According to r2SCAN, metavariscite-type InPO4·2H2O has an elastic constant C11 of 105 GPa, an elastic constant C12 of 49.4 GPa, an elastic constant C13 of 25.5 GPa, an elastic constant C22 of 102 GPa, an elastic constant C23 of 29.1 GPa and an elastic constant C33 of 119 GPa. According to r2SCAN, WC-type ZrS has an elastic constant C11 of 228 GPa, an elastic constant C12 of 95.7 GPa, an elastic constant C13 of 97.9 GPa, an elastic constant C33 of 296 GPa and an elastic constant C44 of 133 GPa. According to r2SCAN, RhIr2Al4 (R-3m) has an elastic constant C11 of 325 GPa, an elastic constant C12 of 132 GPa, an elastic constant C13 of 131 GPa, an elastic constant C33 of 296 GPa, an elastic constant C44 of 70.7 GPa and an elastic constant C14 of 0.7 GPa. According to r2SCAN, MgTeF6 (R-3) has an elastic constant C11 of 40.4 GPa, an elastic constant C12 of -12.8 GPa, an elastic constant C13 of 18.1 GPa, an elastic constant C33 of 66.0 GPa, an elastic constant C44 of 38.8 GPa and an elastic constant C14 of -18.2 GPa. At the r2SCAN level, K2Mo2O7 (P-1) shows an elastic constant C24 of -12.0 GPa, an elastic constant C25 of -2.7 GPa, an elastic constant C26 of 3.3 GPa, an elastic constant C34 of -1.8 GPa, an elastic constant C35 of 3.5 GPa and an elastic constant C36 of 5.3 GPa. At the r2SCAN level, FeZn3 (Pm-3m) shows an elastic constant C11 of 168 GPa, an elastic constant C12 of 96.0 GPa and an elastic constant C44 of 79.0 GPa. At the r2SCAN+rVV10 level, C14H12CoN4O2 (C2/c) shows an elastic constant C46 of 0.4 GPa. At the r2SCAN level, Ag6V2O5(AsO4)2 (C2/c) shows an elastic constant C44 of 12.5 GPa, an elastic constant C55 of 25.3 GPa, an elastic constant C66 of 13.5 GPa, an elastic constant C15 of -11.6 GPa, an elastic constant C25 of -1.4 GPa and an elastic constant C35 of -25.6 GPa.